Computed values

Ti-doped Ir Σ5 (310)[001] symmetric tilt grain boundary (fcc), replacing Ir at the most compressed boundary site, coverage of one solute atom per 0.94 nm² by DFT (r2SCAN) (remark: this method missed its lab check) -> impurity segregation energy with respect to the substitutional position in bulk Ir (negative = attractive) -0.24 eV